Simulation summary

1. amorphous In-Ga oxide (In:Ga = 2:1), O atom (bonded to 3 In and 1 Ga; 3.06 Å from the defect) at an O vacancy holding one H (charge -1; as H on metal; the missing O was bonded to 2 In and 2 Ga; nearest metals In at 1.6 Å, In at 2.0 Å, Ga at 2.2 Å, Ga at 3.0 Å and Ga at 3.3 Å): r2SCAN meta-GGA (remark: not checked against measurements; a learned potential made the glass; it may ionize in a larger cell; metals trap two of the electrons, and in HSE06 such forms are almost never as stable as charge +1; includes a lasting rearrangement of the glass; without the cell's charged background, about 0.2 eV higher per unit of positive charge; with the core hole its sign may differ) initial-state O 1s binding-energy shift (relative to its element's mean in the defect-free film) -0.02 eV, initial-state O 1s binding-energy shift (relative to the same atom without the defect) -0.20 eV